Relaxed structures from a DFT study of Si on Ga's site at the perfect screw dislocation in GaP (F-43m)

They can include metastable forms and reference structures, such as a clean host or a free molecule. Learned potentials proposed many of the starting structures, and made any amorphous part.

The defect in the dipole's cell (Ga287P288Si, charge +1), relaxed in r2SCAN:
576
Lattice="20.4179 -18.8984 1.9269 19.8643 18.8984 -1.9277 0 0 15.4207" pbc="T T T"
Ga 28.945 9.835 -0.94
P 13.309 8.984 -0.714
P 26.706 9.094 -0.73
Ga 13.304 6.624 -0.646
Ga 15.534 9.785 -0.571
Ga 24.45 13.033 -0.573
P 17.794 5.889 -0.483
P 24.479 5.947 -0.545
Ga 20.014 6.699 -0.468
P 20.006 9.059 -0.508
Ga 22.231 9.866 -0.546
P 15.533 12.147 -0.536
P 22.223 12.227 -0.486
Ga 17.753 12.956 -0.452
Ga 17.822 3.532 -0.344
P 17.732 15.316 -0.308
Ga 19.945 16.137 -0.282
Ga 39.158 0.387 0.025
P 19.871 18.491 -0.026
Ga 5.564 0.458 0.099
Si 28.845 0.547 0.171
P 24.721 -3.493 0.378
Ga 13.577 -2.843 0.368
P 5.475 2.805 0.372
Ga 34.605 3.479 0.411
Ga 26.958 -2.711 0.484
P 32.376 2.643 0.573
Ga 7.7 3.553 0.61
Ga 11.35 -6.054 0.741
P 11.395 -3.736 0.662
P 7.701 5.925 0.713
P 29.225 -6.68 0.813
Ga 30.08 6.682 0.865
P 30.083 9.043 0.939
Ga 9.932 6.667 1.03
P 9.938 9.036 0.952
P 9.09 -6.703 1.071
Ga 31.444 -5.913 1.156
P 31.425 -3.512 1.249
P 27.828 5.992 1.157
Ga 12.178 9.78 1.168
Ga 25.589 9.882 1.238
P 12.237 2.678 1.295
Ga 27.804 3.668 1.256
P 14.437 5.858 1.326
P 25.591 12.248 1.309
Ga 16.662 6.657 1.423
Ga 23.359 6.731 1.392
P 16.655 9.019 1.374
P 23.358 9.09 1.365
Ga 18.879 9.825 1.421
Ga 14.406 12.929 1.378
P 4.554 -3.501 1.521
Ga 33.674 -2.812 1.527
Ga 6.767 -2.664 1.453
P 10.303 -0.554 1.503
P 25.611 2.803 1.517
Ga 14.451 3.495 1.469
P 21.139 5.921 1.467
P 18.869 12.185 1.471
Ga 21.091 12.994 1.466
P 18.947 2.742 1.619
Ga 21.157 3.562 1.602
P 21.058 15.352 1.619
P 33.536 -0.461 1.843
Ga 12.441 0.353 1.845
Ga 25.596 0.444 1.818
P 16.825 -0.434 1.948
P 23.423 -0.379 1.893
Ga 2.199 0.42 1.928
Ga 19.029 0.39 1.895
Ga 35.785 0.361 1.934
P 6.685 -0.326 2.007
P 19.226 -16.156 2.202
Ga 21.443 -15.337 2.218
P 21.34 -3.545 2.201
Ga 16.886 -2.79 2.189
Ga 23.551 -2.727 2.241
P 19.149 -6.714 2.349
P 14.674 -3.606 2.314
P 35.734 2.707 2.294
Ga 4.362 3.585 2.311
P 21.417 -12.977 2.351
Ga 16.942 -12.246 2.393
Ga 23.64 -12.173 2.424
P 16.933 -9.884 2.445
Ga 19.159 -9.076 2.397
Ga 14.684 -5.965 2.443
Ga 21.371 -5.905 2.354
P 14.712 -13.055 2.489
P 23.637 -9.809 2.453
P 25.867 -6.64 2.512
P 28.139 -3.493 2.535
Ga 10.197 -2.802 2.499
Ga 25.862 -9.006 2.583
P 8.825 2.884 2.624
Ga 31.236 3.507 2.628
Ga 12.459 -9.111 2.651
P 12.461 -6.756 2.666
Ga 28.108 -5.876 2.688
P 31.225 5.871 2.723
Ga 8.744 0.563 2.897
Ga 28.862 0.589 2.894
Ga 28.951 9.852 2.917
P 11.078 5.87 3.023
P 32.601 -6.759 3.08
Ga 7.964 -5.864 3.059
P 28.976 2.894 3.114
Ga 11.077 3.497 3.121
Ga 26.708 6.733 3.14
P 13.297 9.018 3.146
P 26.714 9.093 3.136
P 7.988 -3.487 3.22
Ga 30.351 -2.821 3.248
Ga 13.306 6.649 3.214
P 24.482 5.951 3.313
P 20.004 9.051 3.347
Ga 15.528 9.797 3.285
Ga 22.228 9.859 3.309
P 15.521 12.16 3.321
Ga 24.449 13.025 3.276
P 34.814 -3.608 3.436
Ga 24.489 3.596 3.439
P 17.787 5.878 3.372
Ga 20.009 6.691 3.386
P 22.223 12.219 3.367
Ga 17.745 12.964 3.406
Ga 3.408 -2.725 3.507
P 15.588 2.703 3.455
P 22.283 2.778 3.547
Ga 17.809 3.517 3.513
Ga 37.029 -2.793 3.559
P 17.715 15.325 3.552
Ga 19.93 16.142 3.579
P 26.822 -0.336 3.721
P 3.264 -0.379 3.838
P 20.157 -0.405 3.84
P 36.966 -0.436 3.804
Ga 15.63 0.357 3.817
Ga 22.347 0.425 3.807
P 19.844 18.497 3.845
P 13.384 -0.459 3.918
Ga 5.446 0.426 3.921
Ga 32.601 0.363 3.908
Ga 39.172 0.388 3.851
P 22.565 -16.124 4.123
P 18.012 -3.58 4.128
Ga 20.222 -2.76 4.101
Ga 18.095 -15.378 4.16
P 24.696 -3.5 4.228
Ga 13.526 -2.809 4.221
P 30.464 -0.563 4.218
P 5.486 2.797 4.229
P 18.067 -13.017 4.301
Ga 20.293 -12.206 4.287
P 20.283 -9.844 4.327
P 22.501 -6.673 4.306
Ga 18.033 -5.939 4.271
Ga 26.91 -2.683 4.302
Ga 34.603 3.5 4.283
P 24.759 -12.955 4.358
Ga 15.817 -9.107 4.389
Ga 22.509 -9.038 4.365
P 15.813 -6.748 4.355
Ga 24.726 -5.868 4.396
Ga 13.597 -12.264 4.461
Ga 26.984 -12.17 4.529
P 13.593 -9.909 4.53
P 26.984 -9.81 4.534
P 11.28 -3.511 4.497
P 32.383 2.684 4.455
Ga 7.69 3.671 4.506
Ga 11.301 -5.905 4.59
P 7.684 6.002 4.582
P 29.23 -6.704 4.675
Ga 30.077 6.676 4.715
Ga 29.22 -9.067 4.755
P 9.941 9.047 4.811
P 30.081 9.039 4.789
P 9.082 -6.678 4.932
Ga 9.937 6.681 4.885
Ga 31.491 -6.06 5.005
P 27.846 5.923 5.027
P 31.537 -3.739 5.09
Ga 27.833 3.557 5.142
Ga 12.177 9.789 5.057
Ga 25.579 9.886 5.09
P 12.225 2.631 5.18
P 14.431 5.841 5.179
Ga 23.355 6.726 5.249
P 16.654 9.015 5.225
P 23.354 9.085 5.221
P 25.577 12.243 5.166
Ga 14.404 12.928 5.249
Ga 6.786 -2.7 5.281
Ga 14.445 3.471 5.333
P 21.136 5.92 5.321
Ga 16.657 6.65 5.277
Ga 18.879 9.824 5.274
P 18.872 12.186 5.322
Ga 21.096 12.998 5.317
P 4.561 -3.516 5.369
Ga 33.72 -2.845 5.382
P 25.613 2.807 5.369
Ga 8.715 0.521 5.515
P 18.945 2.742 5.47
Ga 21.156 3.562 5.454
P 21.068 15.359 5.467
Ga 25.698 0.465 5.642
P 33.782 -0.488 5.71
P 16.822 -0.441 5.742
Ga 19.017 0.387 5.716
P 6.577 -0.375 5.795
P 23.489 -0.367 5.752
Ga 2.19 0.42 5.816
Ga 35.935 0.364 5.794
Ga 12.353 0.317 5.914
Ga 16.878 -2.794 6.028
P 19.227 -16.158 6.053
Ga 21.442 -15.343 6.069
P 14.668 -3.612 6.137
P 21.347 -3.539 6.063
Ga 23.56 -2.717 6.103
P 35.759 2.705 6.142
P 21.418 -12.983 6.204
P 19.153 -6.71 6.209
Ga 21.375 -5.901 6.213
Ga 4.359 3.584 6.152
Ga 16.946 -12.237 6.253
Ga 23.641 -12.177 6.28
P 16.937 -9.877 6.305
P 23.632 -9.816 6.307
Ga 19.162 -9.071 6.256
Ga 14.682 -5.971 6.283
P 14.72 -13.038 6.356
Ga 25.86 -9.028 6.433
P 25.853 -6.663 6.361
P 28.087 -3.518 6.351
P 8.82 2.76 6.413
Ga 12.456 -9.112 6.473
P 12.454 -6.754 6.462
Ga 28.083 -5.885 6.531
P 30.422 -0.567 6.521
Ga 31.185 3.512 6.508
Ga 10.197 -2.896 6.567
P 31.209 5.876 6.583
Ga 28.946 9.838 6.771
Ga 7.945 -5.876 6.927
Ga 30.332 -2.893 6.886
P 10.291 -0.571 6.908
P 11.065 5.865 6.874
P 32.593 -6.748 6.997
P 28.964 2.771 7.043
Ga 11.039 3.497 6.95
Ga 26.7 6.745 6.968
P 13.308 8.987 7
P 26.707 9.095 6.979
P 7.949 -3.514 7.106
Ga 13.304 6.626 7.067
Ga 15.533 9.787 7.14
Ga 24.452 13.031 7.138
P 17.795 5.889 7.228
P 24.482 5.944 7.165
Ga 20.016 6.697 7.242
P 20.007 9.058 7.202
Ga 22.232 9.866 7.164
P 15.531 12.149 7.176
P 22.224 12.227 7.224
P 34.805 -3.611 7.325
P 15.614 2.709 7.316
Ga 24.491 3.587 7.303
Ga 17.751 12.957 7.26
Ga 37.018 -2.794 7.432
Ga 3.421 -2.718 7.356
P 22.278 2.777 7.398
Ga 17.823 3.531 7.368
P 17.728 15.317 7.404
Ga 19.941 16.137 7.43
Ga 32.489 0.323 7.542
P 26.715 -0.374 7.65
Ga 22.327 0.422 7.636
P 3.345 -0.368 7.698
P 20.123 -0.402 7.685
P 36.954 -0.441 7.722
Ga 15.794 0.366 7.668
Ga 39.153 0.386 7.74
P 19.866 18.491 7.688
P 13.643 -0.486 7.755
Ga 5.563 0.457 7.81
Ga 28.848 0.528 7.913
P 22.558 -16.122 7.982
Ga 18.106 -15.369 8.016
P 17.994 -3.574 7.981
Ga 20.206 -2.757 7.951
Ga 20.298 -12.205 8.14
Ga 18.022 -5.935 8.126
P 24.701 -3.516 8.086
Ga 13.578 -2.842 8.078
P 5.475 2.805 8.082
Ga 34.591 3.474 8.119
P 18.075 -13.012 8.155
P 24.761 -12.953 8.216
P 20.286 -9.845 8.182
Ga 15.807 -9.101 8.245
Ga 22.51 -9.041 8.221
P 15.799 -6.739 8.212
P 22.501 -6.679 8.163
Ga 24.725 -5.878 8.25
Ga 26.921 -2.702 8.173
Ga 13.582 -12.248 8.319
P 32.366 2.633 8.275
Ga 7.7 3.554 8.32
Ga 26.981 -12.15 8.414
P 13.574 -9.883 8.385
P 26.985 -9.792 8.402
P 11.396 -3.735 8.372
P 7.7 5.926 8.423
P 29.221 -6.677 8.525
Ga 11.351 -6.053 8.452
Ga 29.226 -9.05 8.613
Ga 30.08 6.69 8.574
Ga 9.932 6.67 8.74
P 9.938 9.038 8.662
P 30.084 9.05 8.651
P 9.09 -6.701 8.782
Ga 31.436 -5.901 8.867
Ga 27.823 3.68 8.948
P 27.827 6.005 8.875
Ga 12.175 9.788 8.88
Ga 25.591 9.879 8.95
P 31.411 -3.498 8.961
P 12.237 2.678 9.005
P 14.438 5.858 9.036
P 25.592 12.246 9.02
Ga 16.662 6.657 9.133
Ga 23.362 6.73 9.1
P 16.656 9.019 9.084
P 23.36 9.09 9.075
Ga 18.88 9.825 9.131
Ga 14.403 12.934 9.088
P 4.555 -3.503 9.231
Ga 33.661 -2.808 9.239
Ga 6.768 -2.665 9.163
P 10.304 -0.554 9.213
P 25.624 2.8 9.222
Ga 14.452 3.494 9.179
P 21.141 5.919 9.177
P 18.87 12.185 9.181
Ga 21.091 12.994 9.175
P 18.949 2.742 9.33
Ga 21.16 3.56 9.312
P 21.059 15.352 9.329
P 33.506 -0.458 9.547
Ga 25.575 0.432 9.519
P 23.403 -0.381 9.613
Ga 2.196 0.42 9.641
Ga 12.442 0.353 9.555
Ga 19.032 0.389 9.608
Ga 35.761 0.359 9.646
P 16.827 -0.433 9.659
P 6.686 -0.326 9.717
P 19.224 -16.156 9.914
Ga 21.441 -15.338 9.929
P 21.333 -3.548 9.911
Ga 16.888 -2.79 9.9
Ga 23.543 -2.728 9.947
P 14.675 -3.604 10.025
P 35.727 2.706 10.001
Ga 4.362 3.585 10.022
P 21.416 -12.978 10.062
Ga 16.94 -12.249 10.104
Ga 23.639 -12.174 10.135
Ga 19.158 -9.078 10.108
P 19.147 -6.716 10.06
Ga 21.367 -5.907 10.065
P 14.71 -13.057 10.197
P 16.932 -9.886 10.155
P 23.636 -9.81 10.164
P 25.863 -6.642 10.221
Ga 14.685 -5.963 10.153
P 28.122 -3.486 10.233
Ga 10.198 -2.802 10.209
Ga 25.861 -9.006 10.293
P 8.825 2.884 10.334
Ga 31.22 3.5 10.328
Ga 12.46 -9.106 10.362
P 12.463 -6.752 10.377
Ga 28.102 -5.866 10.397
P 31.222 5.866 10.43
Ga 28.875 0.563 10.538
Ga 8.745 0.563 10.607
Ga 28.951 9.853 10.629
P 11.078 5.87 10.733
P 32.595 -6.747 10.794
Ga 7.965 -5.864 10.77
P 28.966 2.879 10.822
Ga 11.077 3.497 10.831
P 7.988 -3.488 10.931
Ga 13.306 6.65 10.923
Ga 26.71 6.733 10.855
P 13.298 9.019 10.854
P 26.714 9.093 10.853
Ga 30.321 -2.797 10.962
P 24.483 5.953 11.023
Ga 15.529 9.798 10.994
Ga 22.229 9.859 11.018
P 15.522 12.161 11.028
Ga 24.449 13.024 10.986
P 34.807 -3.603 11.146
Ga 24.494 3.598 11.133
P 17.788 5.878 11.082
Ga 20.01 6.691 11.095
P 20.005 9.051 11.056
P 22.223 12.219 11.076
Ga 17.745 12.964 11.115
Ga 3.408 -2.726 11.216
P 15.588 2.702 11.165
Ga 17.809 3.517 11.223
Ga 37.023 -2.791 11.271
P 22.287 2.779 11.258
P 17.716 15.326 11.259
Ga 19.932 16.142 11.288
P 26.822 -0.328 11.426
P 3.265 -0.38 11.547
P 36.949 -0.434 11.516
Ga 15.631 0.356 11.527
Ga 22.346 0.426 11.525
P 13.385 -0.459 11.629
P 20.157 -0.404 11.558
Ga 5.446 0.425 11.63
Ga 32.563 0.351 11.625
Ga 39.162 0.387 11.563
P 19.844 18.497 11.552
P 22.564 -16.124 11.834
P 18.012 -3.58 11.841
Ga 20.223 -2.76 11.813
Ga 18.09 -15.38 11.87
P 24.689 -3.502 11.935
Ga 13.526 -2.809 11.932
P 5.487 2.796 11.939
P 18.065 -13.019 12.011
Ga 20.291 -12.207 11.997
P 20.282 -9.845 12.038
P 22.499 -6.674 12.017
Ga 18.033 -5.94 11.982
Ga 26.895 -2.666 11.993
P 30.409 -0.534 11.967
Ga 34.602 3.498 11.991
P 24.759 -12.954 12.069
Ga 15.817 -9.108 12.099
Ga 22.508 -9.038 12.075
P 15.813 -6.749 12.066
Ga 24.724 -5.868 12.104
Ga 13.593 -12.266 12.168
Ga 26.984 -12.168 12.24
P 13.593 -9.911 12.24
P 26.984 -9.808 12.245
P 11.28 -3.51 12.208
P 32.379 2.677 12.155
Ga 7.69 3.671 12.216
Ga 11.301 -5.905 12.301
P 7.684 6.002 12.292
P 29.229 -6.698 12.383
Ga 30.076 6.669 12.42
Ga 29.22 -9.063 12.465
P 9.941 9.047 12.519
P 30.081 9.032 12.5
P 9.082 -6.678 12.644
Ga 9.937 6.681 12.594
Ga 31.486 -6.043 12.72
P 27.848 5.912 12.749
P 31.524 -3.713 12.805
Ga 27.831 3.54 12.821
Ga 12.178 9.789 12.765
Ga 25.578 9.888 12.803
P 12.225 2.63 12.89
P 14.431 5.84 12.887
P 16.654 9.015 12.933
P 23.354 9.086 12.932
P 25.576 12.244 12.878
Ga 6.787 -2.701 12.991
Ga 14.445 3.47 13.042
P 21.135 5.921 13.032
Ga 16.657 6.65 12.986
Ga 23.354 6.727 12.957
Ga 18.88 9.823 12.983
P 18.873 12.186 13.03
Ga 14.407 12.926 12.958
Ga 21.097 12.998 13.027
P 4.562 -3.516 13.079
Ga 33.715 -2.844 13.097
P 25.609 2.817 13.077
Ga 8.716 0.52 13.224
P 18.946 2.742 13.181
Ga 21.156 3.564 13.161
P 21.069 15.358 13.176
Ga 25.709 0.478 13.32
P 33.756 -0.486 13.43
Ga 19.015 0.387 13.43
P 6.578 -0.375 13.504
P 16.821 -0.441 13.454
P 23.504 -0.363 13.474
Ga 2.191 0.42 13.524
Ga 35.92 0.363 13.51
Ga 12.352 0.317 13.624
Ga 16.878 -2.795 13.74
P 19.224 -16.158 13.762
Ga 21.441 -15.343 13.779
P 14.668 -3.614 13.848
P 21.352 -3.536 13.777
Ga 23.565 -2.712 13.812
P 21.417 -12.982 13.915
P 19.154 -6.709 13.921
Ga 21.377 -5.898 13.924
P 35.758 2.706 13.852
Ga 4.359 3.584 13.861
Ga 16.944 -12.239 13.963
Ga 23.641 -12.176 13.99
P 16.936 -9.878 14.016
P 23.633 -9.814 14.017
Ga 19.162 -9.071 13.966
Ga 14.681 -5.973 13.994
P 14.716 -13.042 14.064
Ga 25.861 -9.026 14.144
P 25.854 -6.66 14.07
P 28.082 -3.514 14.056
P 8.82 2.76 14.123
Ga 12.455 -9.116 14.183
P 12.453 -6.757 14.173
Ga 28.085 -5.886 14.241
Ga 31.207 3.48 14.203
Ga 10.197 -2.896 14.277
P 30.401 -0.539 14.305
P 31.194 5.85 14.292
Ga 7.945 -5.876 14.638
Ga 30.317 -2.901 14.618
P 10.29 -0.571 14.619
P 11.065 5.864 14.583
P 32.596 -6.748 14.703
Ga 11.039 3.497 14.66
Ga 26.698 6.744 14.678
P 7.948 -3.514 14.818
P 28.948 2.71 14.775
P 34.81 -3.612 15.032
P 15.613 2.709 15.026
Ga 24.485 3.592 15.01
Ga 37.023 -2.795 15.14
Ga 3.422 -2.717 15.065
P 22.276 2.779 15.109
P 26.785 -0.339 15.349
Ga 32.51 0.34 15.289
Ga 22.33 0.425 15.348
P 3.346 -0.368 15.406
P 20.126 -0.401 15.397
P 36.96 -0.441 15.426
Ga 15.791 0.366 15.378
P 13.641 -0.487 15.466
P 22.558 -16.122 15.692
Ga 18.107 -15.368 15.725
P 17.994 -3.575 15.692
Ga 20.207 -2.756 15.663
Ga 18.021 -5.937 15.836
P 18.076 -13.011 15.865
P 24.761 -12.953 15.926
Ga 20.299 -12.203 15.85
P 20.29 -9.841 15.892
Ga 22.515 -9.034 15.931
P 15.797 -6.744 15.922
P 22.51 -6.669 15.874
Ga 13.575 -12.264 16.028
Ga 15.803 -9.107 15.956
Ga 24.738 -5.865 15.961
Ga 26.981 -12.15 16.124
P 13.568 -9.894 16.095
P 26.986 -9.792 16.112
Ga 29.228 -9.053 16.323
